Calculated properties

Hf_Zn near the a-HfO$_{2}$/a-InGaZn$_{4}$O$_{7}$ interface, 4.1 Å into the amorphous InGaZn4O7 from interface 1, at a site bonded to 4 O by DFT (r2SCAN) (remark: one site in one model; shallow levels aren't counted) -> thermodynamically stable charge state for all Fermi levels in the gap of amorphous InGaZn$_{4}$O$_{7}$ 2 e